DFT results

Calculations on CH2NC on Cu(111) with rev-vdW-DF2 yield a shortest C–Cu bond length between adsorbate and surface of 1.96 Å, a longest intra-adsorbate C-N bond length of 1.28 Å and an intra-adsorbate C–H bond length of 1.09 Å.